First-principles data

crystal; symmetry; system; functional; remark; result
Rb3CsC4O4; No. 38; -; DFT (PBEsol); -; calculated E_gap 2.29 eV
Y2CaO4; No. 63; -; r2SCAN meta-GGA; -; atomic volume 14.1 Å³ per atom
In3AgRh2La3(10-10); No. 189; 19.6-Å-thick slab; HSE06 hybrid DFT; -; DOS within ~0.2 eV of EF 0.490 states/eV per atom
Zn2Ti3O8; C2/m; neutral Ti vacancy (site 1 of 2), 26-atom cell; B3PW91; doubtful: the cell, or its vacuum, may be too small for this result; "calculated largest spacing between adjacent energy levels near the Fermi level 1.508 eV; calculated E_gap (HOMO-LUMO) 1.361 eV"
Sc4AsSe3; No. 139; P on the As site, 1 out of 4; DFT (PBEsol); -; DOS within ~0.4 eV of EF 0.485 states/eV per atom
Zn4Pt2Ba(100); No. 136; 7.9-Å-thick slab; HSE06 hybrid DFT; -; DOS within ~0.2 eV of EF 0.307 states/eV per atom
AuNi2CoN; No. 10; -; r2SCAN meta-GGA; -; "DOS within ~0.4 eV of EF 0.701 states/eV per atom; degree of spin polarisation around EF -50.75 %; largest on-site spin moment 1.823 μB"
Bi2Ba4S(110); No. 12; 8.9-Å-thick slab; r2SCAN+SOC; -; ionization potential (IP) 2.72 eV
In4N2PAs; No. 156; neutral In vacancy defect (next to 3 N), 32-atom host supercell; DFT (PBEsol); -; DOS within ~0.4 eV of EF 0.303 states/eV per atom
Pt2YbB; No. 180; neutral B vacancy defect, 36-atom host supercell; BEEF-vdW; -; DOS within ~0.4 eV of EF 0.373 states/eV per atom
Sr2FeAs2O6; C2/m; neutral Sr vacancy, 33-atom cell; DFT (PBEsol); -; "total magnetization of the cell 14 μB; largest on-site spin moment 3.781 μB"
Ag4Ca3Sr; No. 25; Zn on the Ag site (next to 2 Ag, 6 Ca and 1 Sr), 1 out of 16; HSE06 hybrid DFT; -; DOS within ~0.4 eV of EF 0.478 states/eV per atom